{"compound": "Hg1 Se2 Zn1", "space_group": "Cm", "method": "SevenNet-0+D3(BJ) (machine-learned potential)", "bulk modulus [GPa]": 53}
{"compound": "Ge1 Ru2 Si1", "space_group": "Fm-3m", "method": "PET-OMat-S (machine-learned potential)", "bulk modulus [GPa]": 226}
{"compound": "Au3 Hf2", "space_group": "I4/mmm", "method": "PET-OMat-S (machine-learned potential)", "bulk modulus [GPa]": 144}
{"compound": "FePt5", "space_group": "P-62m", "method": "MEAM (force field)", "bulk modulus [GPa]": 271}